Relaxed structures from a DFT study of the etch step (*Ge)(*GeH)GeF2 + F(g) → (*GeH)GeF3 + *Ge• (F• breaking the Ge-Ge back bond; once the site has reacted with 1 HF) on Ge(110), with one H on each top Ge atom

They can include metastable forms and reference structures, such as a clean host or a free molecule. Learned potentials proposed many of the starting structures, and made any amorphous part.

A slab (F3Ge60H24, net moment 1 μB), relaxed in r2SCAN+rVV10 with the first 24 atoms held:
87
Lattice="11.9997 0 0 0 11.3135 0 0 0 25" pbc="T T F"
H 2 0.518 6
H 6 0.518 6
H 10 0.518 6
H 0 3.724 6
H 4 3.724 6
H 8 3.724 6
H 2 6.175 6
H 6 6.175 6
H 10 6.175 6
H 0 9.381 6
H 4 9.381 6
H 8 9.381 6
Ge 2 1.414 7.253
Ge 6 1.414 7.253
Ge 10 1.414 7.253
Ge 0 2.828 7.253
Ge 4 2.828 7.253
Ge 8 2.828 7.253
Ge 2 7.071 7.253
Ge 6 7.071 7.253
Ge 10 7.071 7.253
Ge 0 8.485 7.253
Ge 4 8.485 7.253
Ge 8 8.485 7.253
Ge 2.004 0.002 9.231
Ge 3.999 4.24 9.248
Ge 7.998 4.247 9.225
Ge 11.998 4.242 9.232
Ge 2 5.654 9.236
Ge 5.996 5.657 9.236
Ge 9.999 5.656 9.228
Ge 0.009 9.9 9.233
Ge 3.999 9.897 9.24
Ge 7.998 9.898 9.237
Ge 6.001 11.306 9.227
Ge 10.002 11.309 9.234
Ge 1.995 1.412 11.226
Ge 6.01 1.402 11.231
Ge 9.994 1.412 11.223
Ge 4.01 2.807 11.242
Ge 7.999 2.834 11.208
Ge 11.995 2.827 11.223
Ge 2.003 7.05 11.242
Ge 5.987 7.072 11.231
Ge 10.005 7.087 11.205
Ge 0.006 8.483 11.222
Ge 3.992 8.489 11.238
Ge 7.99 8.487 11.232
Ge 5.983 0.003 13.229
Ge 4.057 4.223 13.246
Ge 11.995 4.239 13.214
Ge 8.039 4.285 13.166
Ge 2.017 5.627 13.247
Ge 6.031 5.677 13.242
Ge 10.025 5.691 13.194
Ge 3.994 9.901 13.249
Ge 7.974 9.901 13.238
Ge 11.978 9.894 13.214
Ge 1.982 11.295 13.201
Ge 9.975 11.306 13.212
H 6.754 2.119 15.089
Ge 1.857 1.381 15.176
Ge 9.934 1.415 15.183
Ge 11.909 2.803 15.177
Ge 8.059 2.926 15.155
Ge 1.993 7.085 15.2
Ge 5.998 7.099 15.221
Ge 9.995 7.09 15.186
Ge 3.987 8.471 15.221
Ge 8 8.478 15.214
Ge 11.994 8.47 15.186
Ge 3.679 2.975 15.345
F 5.712 0.147 16.346
H 1.874 0.496 16.43
H 11.957 3.684 16.437
H 8.055 3.826 16.389
H 3.225 4.02 16.384
H 10.012 6.168 16.419
H 0.003 9.37 16.434
H 9.925 0.548 16.451
H 1.96 6.211 16.466
H 5.996 6.178 16.456
H 3.96 9.352 16.476
H 8.021 9.374 16.462
Ge 5.084 1.685 16.86
F 6.38 2.332 17.798
F 3.989 1.186 18.104

A slab (F3Ge60H24, net moment 1 μB), relaxed in r2SCAN+rVV10 with the first 24 atoms held:
87
Lattice="11.9997 0 0 0 11.3135 0 0 0 25" pbc="T T F"
H 2 0.518 6
H 6 0.518 6
H 10 0.518 6
H 0 3.724 6
H 4 3.724 6
H 8 3.724 6
H 2 6.175 6
H 6 6.175 6
H 10 6.175 6
H 0 9.381 6
H 4 9.381 6
H 8 9.381 6
Ge 2 1.414 7.253
Ge 6 1.414 7.253
Ge 10 1.414 7.253
Ge 0 2.828 7.253
Ge 4 2.828 7.253
Ge 8 2.828 7.253
Ge 2 7.071 7.253
Ge 6 7.071 7.253
Ge 10 7.071 7.253
Ge 0 8.485 7.253
Ge 4 8.485 7.253
Ge 8 8.485 7.253
Ge 2.004 0.002 9.231
Ge 3.999 4.24 9.247
Ge 7.998 4.247 9.224
Ge 11.998 4.242 9.232
Ge 2 5.654 9.236
Ge 5.996 5.657 9.235
Ge 9.999 5.656 9.228
Ge 0.009 9.899 9.233
Ge 3.999 9.897 9.24
Ge 7.999 9.897 9.237
Ge 6.001 11.306 9.227
Ge 10.002 11.308 9.233
Ge 1.995 1.411 11.226
Ge 6.01 1.404 11.229
Ge 9.994 1.411 11.223
Ge 4.009 2.807 11.241
Ge 8 2.834 11.207
Ge 11.995 2.826 11.222
Ge 2.003 7.05 11.243
Ge 5.987 7.071 11.231
Ge 10.005 7.086 11.206
Ge 0.006 8.483 11.222
Ge 3.993 8.488 11.238
Ge 7.989 8.486 11.231
Ge 4.057 4.223 13.245
Ge 11.995 4.238 13.214
Ge 8.039 4.285 13.165
Ge 2.016 5.626 13.247
Ge 6.03 5.676 13.241
Ge 10.025 5.691 13.194
Ge 3.992 9.9 13.249
Ge 7.976 9.899 13.238
Ge 11.978 9.892 13.215
Ge 1.981 11.295 13.201
Ge 5.983 11.311 13.221
Ge 9.976 11.305 13.211
H 6.755 2.115 15.083
Ge 1.857 1.38 15.177
Ge 9.935 1.414 15.183
Ge 11.909 2.803 15.176
Ge 8.059 2.923 15.152
Ge 1.992 7.083 15.2
Ge 5.997 7.098 15.221
Ge 9.995 7.088 15.187
Ge 3.987 8.469 15.221
Ge 7.999 8.477 15.215
Ge 11.994 8.468 15.187
Ge 3.679 2.974 15.344
F 5.716 0.145 16.338
H 1.873 0.496 16.431
H 11.957 3.683 16.437
H 8.051 3.822 16.386
H 3.228 4.018 16.385
H 10.008 6.166 16.419
H 0.003 9.369 16.436
H 9.925 0.547 16.451
H 1.96 6.209 16.466
H 5.995 6.176 16.455
H 3.959 9.352 16.476
H 8.02 9.374 16.462
Ge 5.087 1.682 16.855
F 6.384 2.329 17.793
F 3.994 1.182 18.099
